DFT results

With DFT (r2SCAN), we obtain for CrVO4-type indium phosphate a self-trapped hole (STH) binding energy of 0.64 eV and a hole polaron level above the VBM of 1.99 eV.

Calculations on K₄Ga₂O₃(O₂)₂ (space group C2, #5) with DFT (r2SCAN) yield a self-trapped hole (STH) binding energy of 1.40 eV and a hole polaron level above the VBM of 2.90 eV.